Computed values

DFT-PBEsol predicts that PbHg2SSe2 (Cmc21) has a ΔH_f of -0.21 eV atom⁻¹. DFT-PBEsol predicts that Sc3ZnS (Cmcm) has a ΔH_f of -0.97 eV atom⁻¹.